Calculated properties

crystal	symmetry	theory	remark	ΔH_f [eV per atom]
HfZrN2	#123	vdW-DF3-opt1	-	-2.03
Sr2La2O2S3	C2/m	r2SCAN+D3(BJ)-ATM	doubtful: it includes the strain energy of another functional's geometry	-2.90
Cd2Mg2SeS3	#5	DFT-PBEsol	-	-0.99
BaLa2Ir	#160	vdW-DF-cx	-	-0.33